When the Ta5GaSi3(120) surface [Pnma] is calculated with r²SCAN, the γ_surf is 2.2 J m⁻². We ran r²SCAN on the K12Zn5GeS12(010) surface [P1] and found that its γ_surf is 0.2 J m⁻². We ran r²SCAN on the (01-12) surface of Sr3Rh2O9 [R-3c] (remark: may be polar) and found that its γ_surf is 1.0 J m⁻². When the Cd16Zn15InPTe31(111) surface [Cm] is calculated with r²SCAN, the γ_surf is 0.3 J m⁻².